formula & system & functional & remark & Einstein frequency along the stiffest axis (all other atoms fixed) [cm-1] & Einstein wavenumber along the intermediate principal axis (all other atoms fixed) [cm-1] & single-atom vibrational frequency in the softest direction with all other atoms frozen [cm-1] \\
\hline
4H-silicon carbide & C$_{i}$-Al$_{Si}$ associate, 4H polytype, charge +3, Cs symmetry, atom: the defect's C, with 2 C and 1 Al as neighbours & r2SCAN meta-GGA & further local modes may be missing & 1380 & 577 & 476 \\